| Compound | Space group | Case | Functional | Remark | Result |
|---|---|---|---|---|---|
| cation-ordered rock-salt Li3NbO4 | - | - | r²SCAN with HSE06 band edges | only lower bounds | p-type pinning level above the valence band edge 1.36 eV; n-type doping limit below the CBM 0.14 eV |
| K2Zr(BO3)2 | R-3m | barium incorporated on the potassium sublattice (Ba_K) | r²SCAN with HSE06 band edges | - | E_ZPL (hole capture, initial charge 0) 4.41 eV; relaxation energy E_rel (hole capture, initial charge 0) 0.98 eV; average phonon energy ⟨ħω⟩ for hole trapping at a defect of charge 0 105 meV; Huang–Rhys factor S (lower bound, hole capture, q = 0) 9.4; classical barrier for nonradiative hole capture in charge state 0 2.97 eV; luminescence band maximum for radiative capture of a hole by the defect with charge 0 3.42 eV |
| wurtzite ZnO | - | gallium–tin complex (Ga_Zn–Sn_Zn) | PBE0 | - | binding energy of the complex (positive if bound) for (Ga_Zn-Sn_Zn)^+3 formed from Ga_Zn^+1 + Sn_Zn^+2 -0.81 eV |
| SrB2S4(0001) surface | R-3 | terminated by Sr over 3 S | r2SCAN meta-GGA | - | theoretical electronic band gap of the surface 2.64 eV |
| hafnon (HfSiO4) | - | aluminum–nitrogen complex (Al_Si–N_O) | PBE0 | Al_Si–N_O(+6) has rearranged away from the named sites; Al_Si–N_O(+6) may not be converged; N_O(+5) may not be converged; the host may rearrange around N_O(+5) | binding energy of the complex (positive if bound) for (Al_Si-N_O)^+6 formed from Al_Si^+1 + N_O^+5 4.50 eV |
| monoclinic As2Se3 | P21/c | (021) surface, ending in 2 Se over As, from the bulk band edges | HSE06 hybrid DFT | - | ionization energy 6.18 eV |
| monoclinic ZrO2 | P21/c | C on O's site next to Ge on Zr's site | HSE06 hybrid DFT | the host may rearrange around C_O–Ge_Zr(+6); C_O–Ge_Zr(+6) may not be converged; C_O(+6) may not be converged | binding energy of the complex (positive if bound) for (C_O-Ge_Zr)^+6 formed from C_O^+6 + Ge_Zr^0 1.00 eV |
| Rb5LiO2Te | P4/mmm | fluorine incorporated on the tellurium sublattice (F_Te), defect formation energy minimized over growth conditions | r²SCAN+rVV10 with HSE06 band edges | further charges may be stable | defect formation energy E^f for a mid-gap Fermi level 0.38 eV |
| InTa0.5Nb0.5O4 | P2/c | random alloy | HSE06 hybrid DFT | - | theoretical bandgap 4.96 eV |
| CsCl-type CaPd(1 1 1) surface | - | terminated by half a layer of Ca over Pd | r2SCAN meta-GGA | - | change in distance of the outermost Ca atoms from the slab midplane on relaxation 0.00 Å |
| ZrAuIn | F-43m | germanium incorporated on the indium sublattice (Ge_In), defect formation energy minimized over growth conditions | r²SCAN with HSE06 band edges | - | defect formation energy E^f for a mid-gap Fermi level 0.38 eV |
| AlVMoO7(1 0 0) surface | Pnma | terminated by O over MoO2, from the bulk band edges | r2SCAN meta-GGA | - | electron affinity (EA) 6.38 eV |
| cubic perovskite SrTiO3 | - | chlorine incorporated on the oxygen sublattice (Cl_O) | HSE06 hybrid DFT | further charges may be stable; The perfect crystal gains by a distortion that a defect or a carrier set off in another calculation, so it is probably unstable at 0 K, and these numbers are for the undistorted form | (+1/0) level relative to the valence band maximum 3.34 eV; (+1/0) level's depth below the conduction band minimum 0.00 eV |
| sillimanite (Al2SiO5) | Pnma | (2 1 0) surface plane, terminated by half a layer of AlO over half a layer of O, half a layer of O, half a layer of SiO2, half a layer of Al, half a layer of SiO2, half a layer of O, half a layer of O, AlO, Al, half a layer of AlO and O, from the bulk band edges | r2SCAN meta-GGA | - | electron affinity (EA) 2.05 eV |
| Ba2O(1 0 0) surface | P4/nmm | terminated by half a layer of Ba2O over Ba2O | r²SCAN+rVV10 | - | surface energy per unit area 0.40 J/m² |
| insoluble anhydrite (CaSO4) | - | copper interstitial defect (Cu_i) | r²SCAN with HSE06 band edges | further charges may be stable | number of unpaired electrons (q = +2) 1; number of unpaired electrons (q = +1) 0.00; number of unpaired electrons (q = -1) 0.00 |